Calculated properties

Si(CH<sub>3</sub>)<sub>2</sub>(OH)* → Si(CH<sub>3</sub>)(OH)* + CH<sub>3</sub>* on Mo(110); RPBE//rev-vdW-DF2 (remark: not checked against measurements); Δ<sub>r</sub>E for separately adsorbed species -0.17 eV
Mg substituting for one Al atom at a depth of 5.4 Å in Al-terminated Al<sub>3</sub>Ti(110); rev-vdW-DF2 (remark: this method missed its lab check on pure metals); Mg_Al defect formation energy with chemical potentials from solid Mg and solid Al 1.10 eV
the reaction MoF5* + Si* → MoF4* + SiF* on Si-terminated hexagonal MoSi2(10-11); optB88-vdW//rev-vdW-DF2 (remark: the same calculation in rev-vdW-DF2 missed its lab check; the surface itself rearranges; further bonds break past the saddle); transition-state energy relative to the separately adsorbed reactants 0.89 eV
La-doped wurtzite GaN with La on 33.3% of cation sites, (0001) layer biaxially strained by -2%, one Ga<sub>32</sub>La<sub>16</sub>N<sub>48</sub> quasirandom cell, no configurational averaging; DFT (LDA) (remark: the same calculation in HSE06 missed its lab check); calculated electronic band gap (counting any defect levels) 1.27 eV
Al1 C1 Ta2 (P6<sub>3</sub>/mmc), H<sub>i</sub> diffusion, excluding tunneling effects, slowest principal axis of D, parallel to [001]; r2SCAN + harmonic transition-state theory (remark: not checked against measurements); log10 of the diffusion coefficient in m²/s at 100 °C -41.5; log10 of the diffusion coefficient in m²/s at 400 °C -25.2; log10 of the diffusion coefficient in m²/s at 800 °C -17.7; diffusion activation energy Q (from the slope of the Arrhenius plot at 400 °C) 2.69 eV; log10 of the diffusion pre-exponential factor D<sub>0</sub> (m²/s) at 400 °C -5.1
the first intermediate in the aqueous oxidation of the Si-Si bond of Si(SiH3)F2-SiH3 (a cluster model of silicon) by HO2⁻, 3 further explicit waters, etchant at 1 mol/L, multistep oxidation; at this point: adduct; B3LYP-D4/C-PCM; interatomic distance r(Si-Si) for the bond to the departing group 2.350 Å; internuclear separation R(Si–O) of the new bond 2.010 Å; new bond–leaving group bond angle 87 °
c-diindium trioxide, Se-on-O substitution (SeO), charge state 0; DFT (r2SCAN) (remark: such values missed their lab check); initial-state O 1s core-level binding-energy shift relative to the perfect crystal (single atom 3.4 Å from the defect center, lower value of the 2 inequivalent sites at that distance) -0.05 eV; initial-state O 1s core-level shift (CLS, binding-energy scale) from pristine bulk for one atom in the shell 3.4 Å from the defect center, higher in value of the shell's 2 site classes 0.06 eV; initial-state O 1s BE shift vs. the perfect crystal (avg. of 2 atoms, 3.6 Å from defect center) 0.06 eV; ΔE<sub>B</sub>(O 1s) w.r.t. perfect bulk (initial-state approx., 1 atom, 4.3 Å from defect center) 0.27 eV; ΔE<sub>B</sub>(O 1s) w.r.t. perfect bulk (initial-state approx., 1 atom, 4.4 Å from defect center) 0.22 eV; ΔE<sub>B</sub>(O 1s) w.r.t. perfect bulk (initial-state approx., 1 atom, 4.5 Å from defect center) 0.25 eV
MoO(NH<sub>2</sub>)Cl(ad) → MoO(NH<sub>2</sub>)(ad) + Cl(ad) on β-Mo<sub>2</sub>N(001) (Mo/N-terminated); harmonic transition-state theory on r2SCAN+rVV10//rev-vdW-DF2 (remark: the same calculation in rev-vdW-DF2 missed its lab check on barriers); log₁₀ of the forward rate constant k<sub>f</sub> (s⁻¹) at 200 °C 12.1; log₁₀ of the forward rate constant k<sub>f</sub> (s⁻¹) at 300 °C 12.2; log₁₀ of the forward rate constant k<sub>f</sub> (s⁻¹) at 400 °C 12.3; log10 of the backward rate constant in site⁻¹ s⁻¹ at 300 °C and unit coverages 10.3